DFT results

1. Rb2Ga4O7 (P-31m): r2SCAN bulk modulus 143 GPa
2. Ti3Al7 (I41/amd, #141): r2SCAN bulk modulus 117 GPa
3. Ba3Ga4O9 (P-1): r2SCAN bulk modulus 77 GPa
4. CaRh2Sn (Fm-3m): r2SCAN bulk modulus 131 GPa